formula; space group; system; theory; V/N [Å³/atom]
monoclinic CuAg2C3N3S3; Cm, no. 8; ε_biax = +3.6% in the (001) plane; PET-OMAD-S (machine-learned potential); 21
Cs2GaCl5; I4mm; -; r²SCAN; 35